Formula  Method  Remark  Result
InAs0.3125P0.6875/Zn0.8125Mg0.1875Se0.4375Te0.5625 on InP(110)  HSE06 with spin–orbit coupling  this method failed a lab check: barrier for electrons  E$_c$(Zn$_{0.8125}$Mg$_{0.1875}$Se$_{0.4375}$Te$_{0.5625}$) - E$_c$(InAs$_{0.3125}$P$_{0.6875}$) 0.731 eV
junction between In0.25Ga0.75P0.375Sb0.625 and AlSb0.6875P0.3125 on AlSb0.6875P0.3125(110)  HSE06 with spin–orbit coupling  -  E$_v$(In0.25Ga0.75P0.375Sb0.625) - E$_v$(AlSb0.6875P0.3125) 0.367 eV; calculated energy gap of AlSb0.6875P0.3125 1.377 eV